{"formula": "Al8CuIr2Pt", "sg": "P422", "xc": "r²SCAN", "mean density of states in a window of roughly ±0.4 eV centred on EF [states/eV per atom]": 0.402}
{"formula": "alpha-cobalt", "sg": "P63/mmc", "case": "substitutional zirconium dopant (ZrCo), site fraction 1/36", "xc": "r²SCAN+rVV10", "mean density of states in a window of roughly ±0.4 eV centred on EF [states/eV per atom]": 0.850, "spin polarization near the Fermi level [%]": -66.74, "largest on-site spin moment [Bohr magnetons]": 1.903}
{"formula": "Al2CaSi2Y", "sg": "C2/m", "xc": "BEEF-vdW", "mean density of states in a window of roughly ±0.4 eV centred on EF [states/eV per atom]": 0.397}
{"formula": "Co4Ir2MoTa", "sg": "Amm2", "case": "neutral iridium antisite on the molybdenum site (IrMo), simulation box of 32 atoms", "xc": "r²SCAN+rVV10", "mean density of states in a window of roughly ±0.4 eV centred on EF [states/eV per atom]": 0.680, "spin polarization near the Fermi level [%]": -20.63, "total magnetization of the cell [Bohr magnetons]": 15.73, "largest on-site spin moment [Bohr magnetons]": 1.444}
{"formula": "Hf6N2O", "sg": "P-31m", "case": "neutral nitrogen monovacancy (VN), simulation box of 27 atoms", "xc": "r²SCAN", "mean density of states in a window of roughly ±0.4 eV centred on EF [states/eV per atom]": 0.535}
{"formula": "CaNb6Sn6", "sg": "P6/mmm", "case": "bismuth atom occupying a tin lattice site (BiSn) (site 2 of 3), site fraction 1/18", "xc": "HSE06", "mean density of states in a window of roughly ±0.4 eV centred on EF [states/eV per atom]": 0.331}
{"formula": "ζ′-Au5Sn", "case": "indium atom occupying a tin lattice site (InSn), site fraction 1/4", "xc": "PBEsol", "mean density of states in a window of roughly ±0.4 eV centred on EF [states/eV per atom]": 0.284}
{"formula": "Pd2Au3AgIn3", "sg": "P-62m", "xc": "GAM", "mean density of states in a window of roughly ±0.4 eV centred on EF [states/eV per atom]": 0.338}
{"formula": "IrNi2PtSc2", "sg": "C2/m", "xc": "BLYP", "mean density of states in a window of roughly ±0.4 eV centred on EF [states/eV per atom]": 0.870}
{"formula": "Ba2CuSr2", "sg": "P4/mmm", "case": "neutral barium monovacancy (VBa) (12-fold site), simulation box of 30 atoms", "xc": "HSE06", "mean density of states in a window of roughly ±0.4 eV centred on EF [states/eV per atom]": 0.895}
{"formula": "TaPd7", "sg": "C2/m", "case": "neutral Pd vacancy (next to 10 Pd and 2 Ta), 32-atom cell", "xc": "PBEsol", "mean density of states in a window of roughly ±0.4 eV centred on EF [states/eV per atom]": 0.605}
{"formula": "Cs2NaVI6", "sg": "P-3m1", "case": "neutral Cs vacancy, 30-atom cell", "xc": "PBEsol+SOC", "mean density of states in a window of roughly ±0.4 eV centred on EF [states/eV per atom]": 0.520, "total magnetization of the cell [Bohr magnetons]": 5.125, "largest on-site spin moment [Bohr magnetons]": 1.773, "magnitude of the largest atomic orbital magnetic moment [Bohr magnetons]": 0.136}
{"formula": "Ca3Mg3In2", "sg": "P-62m", "xc": "LDA", "mean density of states in a window of roughly ±0.4 eV centred on EF [states/eV per atom]": 0.652}
{"formula": "S5Sc5Si", "sg": "C2/m", "case": "yttrium atom occupying a scandium lattice site (YSc) (site 1 of 3), site fraction 1/20", "xc": "HISS", "mean density of states in a window of roughly ±0.4 eV centred on EF [states/eV per atom]": 0.179}
{"formula": "HfNbSi6Ti", "sg": "Cm", "case": "neutral silicon monovacancy (VSi) (next to 4 Hf, 4 Si and 1 Ti), simulation box of 36 atoms", "xc": "r²SCAN-L", "mean density of states in a window of roughly ±0.4 eV centred on EF [states/eV per atom]": 0.595}
{"formula": "In3PtTi12", "sg": "P4/mmm", "xc": "HSE06", "mean density of states in a window of roughly ±0.4 eV centred on EF [states/eV per atom]": 0.914}
{"formula": "Pd2PtRu3Si3", "sg": "Pm", "case": "zinc atom occupying a platinum lattice site (ZnPt), site fraction 1/4", "xc": "HSE12s", "mean density of states in a window of roughly ±0.4 eV centred on EF [states/eV per atom]": 0.443}
{"formula": "ScSe2Y", "sg": "P-3m1", "case": "neutral scandium antisite on the yttrium site (ScY), simulation box of 36 atoms", "xc": "HSE03", "mean density of states in a window of roughly ±0.4 eV centred on EF [states/eV per atom]": 0.515}
{"formula": "Ca2InPd4Sb3", "sg": "P-4m2", "case": "neutral antimony monovacancy (VSb) (4-fold site), simulation box of 30 atoms", "xc": "BEEF-vdW", "mean density of states in a window of roughly ±0.4 eV centred on EF [states/eV per atom]": 0.523}
{"formula": "FeNi7", "sg": "P-6m2", "case": "silver atom occupying a nickel lattice site (AgNi) (site 1 of 4), dopant: Ag, 14.3%", "xc": "SCAN+rVV10", "mean density of states in a window of roughly ±0.4 eV centred on EF [states/eV per atom]": 0.856, "spin polarization near the Fermi level [%]": -66.55, "total magnetization of the cell [Bohr magnetons]": 7.325, "largest on-site spin moment [Bohr magnetons]": 2.816}
{"formula": "W3Al8", "sg": "C2/m", "xc": "HSE03", "mean density of states in a window of roughly ±0.4 eV centred on EF [states/eV per atom]": 0.155}
{"formula": "FeGeMg2Rh4", "sg": "P4/mmm", "case": "neutral rhodium antisite on the magnesium site (RhMg) (site 1 of 2), simulation box of 32 atoms", "xc": "PBEsol", "mean density of states in a window of roughly ±0.4 eV centred on EF [states/eV per atom]": 0.457, "spin polarization near the Fermi level [%]": -8.45, "total magnetization of the cell [Bohr magnetons]": 17.41, "largest on-site spin moment [Bohr magnetons]": 3.313}
{"formula": "CoNb3", "sg": "Pm-3n", "xc": "PBEsol", "mean density of states in a window of roughly ±0.4 eV centred on EF [states/eV per atom]": 1.045}
{"formula": "Y6As2PTe3", "sg": "P-1", "case": "neutral Y vacancy (next to 2 As, 1 P and 3 Te), 36-atom cell", "xc": "HSE06", "mean density of states in a window of roughly ±0.4 eV centred on EF [states/eV per atom]": 0.277}
{"formula": "AlBaCaCu", "sg": "R3m", "case": "neutral aluminum monovacancy (VAl), simulation box of 28 atoms", "xc": "rev-vdW-DF2", "mean density of states in a window of roughly ±0.4 eV centred on EF [states/eV per atom]": 0.921}
{"formula": "NSr3Zn", "sg": "Pm-3m", "case": "neutral zinc monovacancy (VZn), simulation box of 35 atoms", "xc": "SOGGA", "mean density of states in a window of roughly ±0.4 eV centred on EF [states/eV per atom]": 0.749}
{"formula": "CuGa2InO4", "sg": "C2/m", "case": "neutral gallium antisite on the copper site (GaCu), simulation box of 32 atoms", "xc": "LDA", "mean density of states in a window of roughly ±0.4 eV centred on EF [states/eV per atom]": 0.153}
{"formula": "C3Hf3NZr", "sg": "Cm", "case": "oxygen atom occupying a nitrogen lattice site (ON) (next to 3 Hf and 3 Zr), site fraction 1/6", "xc": "HSE06", "mean density of states in a window of roughly ±0.4 eV centred on EF [states/eV per atom]": 0.145}
{"formula": "NbS8W3", "sg": "Pm", "case": "chlorine atom occupying a sulfur lattice site (ClS) (site 7 of 8), site fraction 1/32", "xc": "GFN1-xTB (tight binding)", "mean density of states in a window of roughly ±0.4 eV centred on EF [states/eV per atom]": 0.380}
{"formula": "N3Nb2Ti", "sg": "P-6m2", "case": "carbon atom occupying a nitrogen lattice site (CN) (next to 6 Nb), site fraction 1/12", "xc": "HSEsol", "mean density of states in a window of roughly ±0.4 eV centred on EF [states/eV per atom]": 0.378}
{"formula": "CGeSi", "sg": "P1", "case": "antimony atom occupying a germanium lattice site (SbGe) (site 3 of 4), site fraction 1/8", "xc": "PBEsol", "mean density of states in a window of roughly ±0.4 eV centred on EF [states/eV per atom]": 0.195}
{"formula": "InPdZr6", "sg": "Pm-3", "case": "zinc atom occupying an indium lattice site (ZnIn), site fraction 1/4", "xc": "r²SCAN+SOC", "mean density of states in a window of roughly ±0.4 eV centred on EF [states/eV per atom]": 1.038}